{"formula": "interstitial H near the interface of Si3N4 on the polar faces of Al0.25Ga0.75N", "case": "5.0 Å into the amorphous Si3N4 from interface 1, the metal face, (0001), of Al0.25Ga0.75N against Si3N4, bonded to 1 N at charge +1, bonded to 1 Si at charge -1", "xc": "HISS", "remark": "one site in one model; its depth differs with its charge; the same calculation in HSE06 missed its lab check", "E_t − E_v (+1/-1), Al0.25Ga0.75N [eV]": 3.69}
{"formula": "H_i near the Al2O3/Al0.25Ga0.75N(0001) interface", "case": "2.4 Å into the amorphous Al2O3 from interface 1, the Ga face, (0001), of Al0.25Ga0.75N against Al2O3, bonded to 1 O at charge +1, bonded to 3 Al at charge -1", "xc": "HSE", "remark": "one site in one model; its depth differs with its charge; this method missed its lab check", "E_t − E_v (+1/-1), Al0.25Ga0.75N [eV]": 3.05, "E_C − E_t (+1/-1, Al0.25Ga0.75N) [eV]": 0.66, "defect level (+1/-1) above E_V of a-Al2O3 [eV]": 3.47, "E_c − E(+1/-1), amorphous Al2O3 [eV]": 1.97}